Simulation summary

## MgPdIn4 [#140]
r²SCAN results
spectral extent of optical hyperbolicity: 0.00 eV
interband ε_2 averaged over 800–2500 nm: 54

## Rh5Zn4Ge [#123]
r²SCAN results
spectral extent of optical hyperbolicity: 0.00 eV
interband ε_2 averaged over 800–2500 nm: 27

## ScPd3Ga2 [#194]
r²SCAN results
spectral extent of optical hyperbolicity: 0.00 eV
interband ε_2 averaged over 800–2500 nm: 36

## ZnGa15 [#187]
r²SCAN results
spectral extent of optical hyperbolicity: 0.00 eV
interband ε_2 averaged over 800–2500 nm: 68

## MgNbNi2 [P4/mmm]
r²SCAN results
spectral extent of optical hyperbolicity: 0.00 eV
interband ε_2 averaged over 800–2500 nm: 43

## Mg2ZnSn [P4/mmm]
r²SCAN results
spectral extent of optical hyperbolicity: 0.02 eV
interband ε_2 averaged over 800–2500 nm: 23

## In7Sn2Bi3 [#10]
r²SCAN+rVV10 results
spectral extent of optical hyperbolicity: 0.00 eV
interband ε_2 averaged over 800–2500 nm: 93

## Sc2MgIn5 [#38]
r²SCAN results
spectral extent of optical hyperbolicity: 0.00 eV
interband ε_2 averaged over 800–2500 nm: 52

## Pt3Ag3Au [#176]
r²SCAN results
spectral extent of optical hyperbolicity: 0.00 eV
interband ε_2 averaged over 800–2500 nm: 52

## ScZrNi2 [Amm2]
r²SCAN results
spectral extent of optical hyperbolicity: 0.00 eV
interband ε_2 averaged over 800–2500 nm: 40

## Pd2Pt5In [#55]
r²SCAN results
spectral extent of optical hyperbolicity: 0.00 eV
interband ε_2 averaged over 800–2500 nm: 68

## Sc3RhN [#63]
r²SCAN results
spectral extent of optical hyperbolicity: 0.00 eV
interband ε_2 averaged over 800–2500 nm: 34

## Mn2Pd4GaSn [#166]
r²SCAN results
spectral extent of optical hyperbolicity: 0.00 eV
interband ε_2 averaged over 800–2500 nm: 24

## Ti5TaN6 [#12]
r²SCAN results
spectral extent of optical hyperbolicity: 0.00 eV
interband ε_2 averaged over 800–2500 nm: 11

## MgPtZn2 [#62]
r²SCAN results
spectral extent of optical hyperbolicity: 0.00 eV
interband ε_2 averaged over 800–2500 nm: 36

## Sr3Cu4Ga4 [Immm]
r²SCAN results
spectral extent of optical hyperbolicity: 0.00 eV
interband ε_2 averaged over 800–2500 nm: 37

## Mg3Ag2Zn [#65]
r²SCAN results
spectral extent of optical hyperbolicity: 0.00 eV
interband ε_2 averaged over 800–2500 nm: 31

## CaNi4Sn2 [#140]
r²SCAN results
spectral extent of optical hyperbolicity: 0.00 eV
interband ε_2 averaged over 800–2500 nm: 32

## LaYPd4In2 [#187]
r²SCAN results
spectral extent of optical hyperbolicity: 0.00 eV
interband ε_2 averaged over 800–2500 nm: 25

## Nb2RuPd [P4/mmm]
r²SCAN results
spectral extent of optical hyperbolicity: 0.00 eV
interband ε_2 averaged over 800–2500 nm: 52

## SrTi3Bi4 [Fmmm]
r²SCAN+rVV10 results
spectral extent of optical hyperbolicity: 0.03 eV
interband ε_2 averaged over 800–2500 nm: 24

## La2Pd3Ga4Si [P-4m2]
r²SCAN results
spectral extent of optical hyperbolicity: 0.00 eV
interband ε_2 averaged over 800–2500 nm: 40

## La2PdPt3Si4 [#115]
r²SCAN results
spectral extent of optical hyperbolicity: 0.00 eV
interband ε_2 averaged over 800–2500 nm: 32

## LaMg9Pt2 [#141]
r²SCAN results
spectral extent of optical hyperbolicity: 0.00 eV
interband ε_2 averaged over 800–2500 nm: 54